Simulation summary

HSE06 predicts that tetragonal CaAg₂S₂ (I4₁/amd) (using the SrAg₂S₂ cell parameters) has a ⟨dNN⟩ of 2.519 angstrom and an average distance from the Ca site to its 6 nearest neighbors of 3.043 angstrom.